With PBEsol on HSE06 geometries, we obtain for a Si dangling bond (backed by three O) with added Cl (charge 0; 4.6 Å into the amorphous SiO2 from the interface; nearest its centre are Cl at 1.0 Å, Si at 1.0 Å and O at 2.1 Å) in a stack of SiO2 on (110) silicon (remark: atoms' shifts narrowly missed their lab check; one small model of the interface) an initial-state contribution to the defect-induced O 1s binding-energy shift of an atom 3.4 Å from the defect's center of -0.08 eV, an initial-state contribution to the defect-induced Si 2p binding-energy shift of an atom 3.4 Å from the defect's center of -0.01 eV, an initial-state contribution to the defect-induced Si 2p binding-energy shift of an atom 3.6 Å from the defect's center of 0.02 eV, a defect-induced O 1s XPS binding energy shift in the initial-state approximation for the one atom of the lower-valued of 2 types located 3.7 Å from the center of the defect of -0.03 eV, an initial-state O 1s core-electron binding energy shift (ΔCEBE) induced by the defect on one atom lying 3.7 Å from its centre, the higher in value of 2 classes at that radius of 0.08 eV and an initial-state contribution to the defect-induced O 1s binding-energy shift of an atom 3.8 Å from the defect's center of -0.04 eV.
With PBEsol on HSE06 geometries, we obtain for a Si dangling bond (backed by two Si and one O) (charge +1; 0.1 Å into the Si from the interface; nearest its centre are Si at 0.0 Å, O at 1.7 Å and O at 1.8 Å) in a stack of Al2O3 on (001) silicon (remark: atoms' shifts narrowly missed their lab check; one small model of the interface) an initial-state contribution to the defect-induced O 1s binding-energy shift of an atom 3.3 Å from the defect's center of 0.07 eV, an initial-state contribution to the defect-induced Si 2p binding-energy shift of an atom 3.3 Å from the defect's center of 0.61 eV, an initial-state contribution to the defect-induced O 1s binding-energy shift of an atom 3.5 Å from the defect's center of 0.54 eV, an initial-state contribution to the defect-induced Al 2p binding-energy shift of an atom 3.6 Å from the defect's center of 1.65 eV, a defect-induced O 1s XPS binding energy shift in the initial-state approximation for the one atom of the lower-valued of 2 types located 3.8 Å from the center of the defect of 0.19 eV and an initial-state O 1s core-electron binding energy shift (ΔCEBE) induced by the defect on one atom lying 3.8 Å from its centre, the higher in value of 2 classes at that radius of 0.36 eV.
Calculations on Mg on Zn's site with added H (charge +1; 2.2 Å into the amorphous InGaZn4O7 from the interface; nearest its centre are O at 1.7 Å, Zn at 2.2 Å and Mg at 2.2 Å) in a stack of a-Al2O3/a-InGaZn4O7 stack with PBEsol on HSE06 geometries (remark: atoms' shifts narrowly missed their lab check; one small model of the interface) yield an initial-state contribution to the defect-induced O 1s binding-energy shift of an atom 1.7 Å from the defect's center of -0.12 eV, an initial-state contribution to the defect-induced Zn 2p binding-energy shift of an atom 2.2 Å from the defect's center of 0.29 eV, a defect-induced O 1s XPS binding energy shift in the initial-state approximation for the one atom of the lower-valued of 2 types located 2.5 Å from the center of the defect of 0.21 eV, an initial-state O 1s core-electron binding energy shift (ΔCEBE) induced by the defect on one atom lying 2.5 Å from its centre, the higher in value of 2 classes at that radius of 1.16 eV, a mean initial-state O 1s core-electron binding energy shift (ΔCEBE) induced by the defect on 2 atoms lying 2.6 Å from its centre, the lower in value of 2 classes at that radius of -0.09 eV and an initial-state O 1s core-electron binding energy shift (ΔCEBE) induced by the defect on one atom lying 2.6 Å from its centre, the higher in value of 2 classes at that radius of 0.27 eV.
With PBEsol on HSE06 geometries, we obtain for Cu on Ga's site with added H (charge -1; 3.7 Å into the amorphous InGaZnO4 from the interface; nearest its centre are Cu at 1.0 Å, H at 1.0 Å and O at 1.9 Å) in a stack of a-SiO2 on a-InGaZnO4 (model 2) (remark: atoms' shifts narrowly missed their lab check; one small model of the interface; includes a wider rearrangement of the stack; a lower structure may be missing) an initial-state contribution to the defect-induced O 1s binding-energy shift of an atom 2.9 Å from the defect's center of 0.47 eV, an initial-state contribution to the defect-induced O 1s binding-energy shift of an atom 3.0 Å from the defect's center of 0.04 eV, a defect-induced Ga 2p XPS binding energy shift in the initial-state approximation for the one atom of the lower-valued of 2 types located 3.0 Å from the center of the defect of 0.16 eV, an initial-state Ga 2p core-electron binding energy shift (ΔCEBE) induced by the defect on one atom lying 3.0 Å from its centre, the higher in value of 2 classes at that radius of 0.31 eV, an initial-state contribution to the defect-induced O 1s binding-energy shift of an atom 3.3 Å from the defect's center of -0.10 eV and an initial-state contribution to the defect-induced In 3d binding-energy shift of an atom 3.4 Å from the defect's center of -0.20 eV.
With PBEsol on HSE06 geometries, we obtain for a Si dangling bond (backed by two Ge and one O) with added S (charge -1; 0.9 Å into the amorphous SiO2 from the Si0.75Ge0.25/SiO2 interface at the channel's lower face; nearest its centre are S at 1.0 Å, Si at 1.0 Å and O at 2.2 Å) in a stack of HfO2/SiO2 on strained Si0.75Ge0.25(001) with the in-plane lattice constant of Si (remark: atoms' shifts narrowly missed their lab check; one small model of the interface; the alloy is an ordered stand-in) an initial-state contribution to the defect-induced O 1s binding-energy shift of an atom 4.6 Å from the defect's center of -0.31 eV, an initial-state contribution to the defect-induced Si 2p binding-energy shift of an atom 4.8 Å from the defect's center of -0.17 eV and an initial-state contribution to the defect-induced Si 2p binding-energy shift of an atom 4.9 Å from the defect's center of -0.19 eV.
Calculations on an N dangling bond (backed by two Al and one Ga) (charge 0; spin moment 1 μB; 1.0 Å into the Al0.25Ga0.75N from the interface at the N face (000-1) of Al0.25Ga0.75N; nearest its centre are N at 0.0 Å, Al at 1.9 Å and Al at 1.9 Å) in a stack of SiO2/Al0.25Ga0.75N structure with polar interfaces with PBEsol on HSE06 geometries (remark: atoms' shifts narrowly missed their lab check; one small model of the interface) yield an initial-state contribution to the defect-induced O 1s binding-energy shift of an atom 3.0 Å from the defect's center of 0.01 eV, an initial-state contribution to the defect-induced N 1s binding-energy shift of an atom 3.1 Å from the defect's center of -0.06 eV, a change in N 1s binding energy on introducing the defect (initial-state model, 3-atom average at 3.2 Å from the defect centre) of -0.07 eV, a change in N 1s binding energy on introducing the defect (initial-state model, 2-atom average at 3.3 Å from the defect centre) of -0.01 eV and an initial-state contribution to the defect-induced O 1s binding-energy shift of an atom 3.5 Å from the defect's center of -0.07 eV.